Q: What does r²SCAN+rVV10 give for one Pb atom on a free-standing graphene membrane with a H-terminated nanopore made by removing one six-membered ring, with 6 rim atoms bearing one H each (at its landing site) (remark: this method missed its lab check)?
A: The distance from the sheet's mid-plane is 2.03 Å.

Q: What does r²SCAN+rVV10 give for HNMe2 adsorbed on hydroxylated bixbyite Y2O3(111), with 3.1 bridging OH per nm² (non-dissociative adsorption, θ = 0.52 nm⁻²)?
A: The surface deformation energy is 0.20 eV, the E(adsorbate in adsorbed geometry) − E(relaxed free adsorbate) is 0.03 eV, the interaction energy (E<sub>int</sub>) of the distorted fragments, adsorbate and surface is -1.31 eV and the dispersion component of the adsorption energy from the nonlocal correlation functional is -0.28 eV.

Task: estimate the optB88-vdW//rev-vdW-DF2 result for HN(CH3)2 adsorbed on Si-terminated ZrSi2(021) (axes c < a < b) (remark: the same calculation in rev-vdW-DF2 missed its lab check).
Answer: adsorption energy (negative values indicate binding) -1.05 eV and formation energy relative to CH<sub>4</sub>(g), NH<sub>3</sub>(g) and H<sub>2</sub>(g) 0.83 eV

Task: estimate the detailed balance with unit sticking on r²SCAN+rVV10//rev-vdW-DF2 result for SiClF3 adsorbed on Si-terminated hexagonal MoSi2(10-11) (remark: the same calculation in rev-vdW-DF2 missed its lab check on binding energies).
Answer: lg(k<sub>des</sub>/s⁻¹) at T = 200 °C 12.9, lg(k<sub>des</sub>/s⁻¹) at T = 300 °C 13.3 and lg(k<sub>des</sub>/s⁻¹) at T = 400 °C 13.5

Q: What does DFT-r2SCAN give for an interstitial nickel atom in Ge?
A: The QTAIM charge of the Ni atom with the defect in the 0 charge state is -0.07 e.

Task: estimate the rev-vdW-DF2 result for a layer of atomic hydrogen adsorbed on silicon-terminated TiSi(210) (cell axes ordered b < c < a) (surface cell area 0.97 nm²).
Answer: work function at a coverage of 14.4 per nm² 4.36 eV, mean net charge per adsorbate from Bader analysis, coverage 14.4 per nm² -0.57 e, work function at a coverage of 16.4 per nm² 4.41 eV, mean net charge per adsorbate from Bader analysis, coverage 16.4 per nm² -0.55 e, work function at a coverage of 20.5 per nm² 4.46 eV and mean net charge per adsorbate from Bader analysis, coverage 20.5 per nm² -0.56 e

Task: estimate the DFT-r2SCAN result for a Ga atom (bonded to 4 O; 3.46 Å from the defect) at an O vacancy (charge +2; the missing O was bonded to 2 In and 1 Ga; nearest metals In at 2.0 Å, In at 2.4 Å, Ga at 2.6 Å, Ga at 3.0 Å and Ga at 3.4 Å) in amorphous In-Ga-Zn-O (In:Ga:Zn = 3:2:1) (remark: not checked against measurements; a learned potential made the glass; without the cell's charged background, about 0.2 eV higher per unit of positive charge; with the core hole its sign may differ).
Answer: ΔE<sub>B</sub>(Ga 1s, initial state) with respect to the pristine-film Ga average 0.58 eV and initial-state Ga 1s core-level shift (CLS) from the same atom's binding energy in the pristine structure -0.18 eV

Task: estimate the DFT-r2SCAN result for an O atom (bonded to 3 In and 1 Ga at 1.91 to 2.47 Å) in amorphous In-Ga-Zn-O (In:Ga:Zn = 10:1:1) (sample 2, generated by quenching, no defect introduced) (remark: such values missed their lab check; a learned potential made the glass).
Answer: C_Q (e²qQ/h) of ¹⁷O 2.37 MHz and η (EFG) 0.74

Q: What does HSE06 on r²SCAN geometries give for a Zn atom (bonded to 4 O and 1 H; to 4 O without the defect; 1.74 Å from the defect) at interstitial H (charge -1; as H on metal; nearest metals Zn at 1.6 Å, Zn at 1.7 Å, Zn at 3.0 Å, Ga at 3.1 Å and Zn at 3.2 Å) in InGaZnO<sub>4</sub> (amorphous) (remark: such values missed their lab check; a learned potential made the glass; usually not the lowest form at this charge)?
A: The ⁶⁷Zn quadrupolar coupling constant C_Q is 33.2 MHz.

Q: What does harmonic transition-state theory on rev-vdW-DF2 give for SiH(CH<sub>3</sub>)<sub>2</sub>* → SiHCH<sub>3</sub>* + CH<sub>3</sub>* on Mo(110) (remark: this method missed its lab check on barriers)?
A: The log₁₀ of the forward rate constant k<sub>f</sub> (s⁻¹) at 200 °C is 8.4, the log₁₀ of the forward rate constant k<sub>f</sub> (s⁻¹) at 300 °C is 9.2, the log₁₀ of the forward rate constant k<sub>f</sub> (s⁻¹) at 400 °C is 9.8 and the base-10 logarithm of the per-site reverse rate constant in s⁻¹ at 300 °C and unit coverages is 2.5.

Q: What does optB88-vdW//rev-vdW-DF2 give for CH<sub>3</sub>C(CH<sub>2</sub>)CH<sub>3</sub> adsorbed on Ru/Si-terminated CsCl-type RuSi(110) (remark: the same calculation in rev-vdW-DF2 missed its lab check)?
A: The adsorption energy (negative values indicate binding) is -0.82 eV and the formation energy ΔE<sub>f</sub> with respect to gaseous CH<sub>4</sub> and H<sub>2</sub> is 2.45 eV.

Q: What does transition-state theory on HSE06-D3(BJ)//r²SCAN+rVV10 with a CCSD(T) cluster correction give for the etch step (*Si)3SiF + H(g) → (*Si)2SiHF + *Si• (H• breaking the Si-Si back bond) on Si(111) with one F on each top Si atom (1.15 nm² surface cell) (remark: this method missed its lab check on barriers; semilocal DFT tends to lower or remove radicals' barriers; the saddle may be that of another motion)?
A: The log10 r (r in s⁻¹ per free site) from the gas phase at 1 Torr, 25 °C is 4.3, the log10 r (r in s⁻¹ per free site) from the gas phase at 1 Torr, 250 °C is 4.7 and the log10 r (r in s⁻¹ per free site) from the gas phase at 1 Torr, 600 °C is 5.0.

Q: What does rev-vdW-DF2 give for BOC(CH<sub>3</sub>)(CHC(CH<sub>3</sub>)(O))/Ru(10-11) (remark: this method missed its lab check)?
A: The energy of formation from BH<sub>3</sub>(g), H<sub>2</sub>O(g), CH<sub>4</sub>(g) and H<sub>2</sub>(g) is 0.84 eV.

Q: What does DFT-HSE06 give for N on O's site next to P on Si's site in α-quartz SiO2 (P3221) (charge +1, spin 1/2, about C1 symmetry, nucleus: O with 2 Si at 1.60 to 1.62 Å, 2.7 Å from the atom with the most spin)?
A: The oxygen-17 hyperfine interaction tensor eigenvalue closest to zero is 0.96 MHz, the ¹⁷O HFC principal value A<sub>ii</sub> (second largest in magnitude) is 1.35 MHz, the largest-magnitude principal value of the ¹⁷O hyperfine tensor is -6.69 MHz and the core-polarization contribution to the ¹⁷O isotropic hyperfine coupling constant is 1.97 MHz.

Q: What does binary-encounter-Bethe (BEB) theory on Hartree-Fock orbitals with an ωB97M-V threshold give for gaseous AlMe2(hfac) (name: (hexafluoroacetylacetonato)dimethylaluminium) (remark: not checked against measurements)?
A: The electron-impact ionization rate constant (Maxwellian EEDF, T<sub>e</sub> = 2 eV) is 2.6e-16 m³/s, the electron-impact ionization rate constant (Maxwellian EEDF, T<sub>e</sub> = 3 eV) is 2.4e-15 m³/s, the electron-impact ionization rate constant (Maxwellian EEDF, T<sub>e</sub> = 5 eV) is 1.8e-14 m³/s and the electron-impact ionization rate constant (Maxwellian EEDF, T<sub>e</sub> = 10 eV) is 1.1e-13 m³/s.

Q: What does rev-vdW-DF2 give for the reaction AlH(dmap)* → Al(dmap)* + H* on Cu(111) (dmap: 1-dimethylamino-2-propoxide) (remark: this method puts whole depositions too far uphill)?
A: The Δ<sub>r</sub>E for separately adsorbed species is -0.14 eV.

Task: estimate the RPBE result for Cl on the Al site at the coincidence interface between Al<sub>3</sub>Sc(111) and Ti-terminated TiN(111) (one impurity atom per 0.87 nm², near-coincidence match of 1:4 surface cells, in-plane rotation 0°, misfit accommodated by straining TiN -3.4% and -3.4%) (remark: the same calculation in r2SCAN missed its lab check; an idealized interface, with no sites tried inside the TiN; the conductor would break within itself first).
Answer: Δ(2γ_int) per solute atom in the Rice-Wang model, solute on the TiN fracture surface (negative = embrittling) -3.35 eV

Task: estimate the ωB97M-V//r²SCAN+rVV10 result for hexanethiol adsorbed on amorphous Si3N4 with 4.3 NH2 and 4.3 NH per nm² (1.16 nm² cell) (remark: not checked against measurements; one patch of a glass that a learned potential made; the slab has a lower form).
Answer: molecular E<sub>ads</sub>, negative for exothermic adsorption -0.90 eV

Q: What does HSE06 on r²SCAN geometries give for an In atom (with a share of the trapped electrons; neighbours O at 2.07, 2.20, 2.28 and 2.44 Å; nearest metal Ga at 2.57 Å; 2.84 Å from the defect) at interstitial H (charge -1; as a hydroxyl; nearest metals Ga at 2.4 Å, Ga at 2.5 Å, Zn at 2.6 Å, Zn at 2.7 Å and In at 2.8 Å) in amorphous In-Ga-Zn oxide (In:Ga:Zn = 1:3:2) (remark: such values missed their lab check, which had only other elements; a learned potential made the glass; metals trap two of the electrons, and in HSE06 such forms are almost never as stable as charge +1)?
A: The QCC C_Q for In-115 is -539 MHz and the η (EFG) is 0.12.

Task: estimate the RPBE//r²SCAN+rVV10 result for the reaction SiH4(g) + H* → SiH3* + H2(g) (exchange with a surface group; the molecule's Si atom gives one of its own H atoms to the leaving group, and takes the surface's) at a surface Si atom on H-terminated Si<sub>0.75</sub>Ge<sub>0.25</sub>(001)-(2×1), pseudomorphically strained to Si (−1.0%) (2.36 nm² surface cell) (remark: not checked against measurements; one random arrangement of the alloy).
Answer: activation barrier relative to the adsorbed state 2.34 eV, ΔE‡ measured from the infinitely separated reactants 2.52 eV, reverse barrier from the adsorbed products 2.51 eV and E<sub>a</sub>,overall incl. desorption (largest energy increase from any state to a later one) 2.52 eV

Task: estimate the rev-vdW-DF2 result for an adlayer of CH<sub>3</sub> on the Si termination of CoSi<sub>2</sub>(111) (surface cell area 1.12 nm²) (remark: the surface itself rearranges; lies above a mixture of thinner and denser layers in rev-vdW-DF2; the thin slab's top layer has slid).
Answer: work function at a coverage of 5.4 per nm² 4.23 eV and mean net charge per adsorbate from Bader analysis, coverage 5.4 per nm² -0.65 e

Q: What does r²SCAN+rVV10 give for single Al atom on suspended single-layer 1T-TiS<sub>2</sub> with one V_S in the top face (activated state for permeation through the membrane)?
A: The atom height above the monolayer mid-plane is 0.65 Å, the Bader effective charge of Al, positive for electron loss is 1.80 e, the site-projected moment of Al (Hirshfeld scheme) is 0.01 μ_B, the N↑ − N↓ is 3 μ_B, the shortest Al–S interatomic distance is 2.27 Å and the shortest Al–Ti interatomic distance is 2.55 Å.

Task: estimate the DFT-r2SCAN result for wurtzite AlN co-doped with Ca (4.17% of cation sites) and V (2.08% of cation sites) (fully relaxed, one Al<sub>45</sub>Ca<sub>2</sub>VN<sub>48</sub> SQS, uniform switching through the layered hexagonal (P6_3/mmc) structure) (remark: not checked against measurements).
Answer: switching barrier E<sub>b</sub> 215.7 meV per formula unit, energy difference between the reversed and initial states at fixed dopant positions 0.7 meV per formula unit and spontaneous polarization P<sub>s</sub> (half the switched charge along c) 131.7 μC/cm²

Task: estimate the CCSD(T)//ωB97X-D3(BJ) result for the gas-phase dissociative electron attachment e⁻ + SiCpMe2 → SiMe2⁻ + Cp (remark: not checked against measurements).
Answer: thermochemical threshold at 0 K 1.58 eV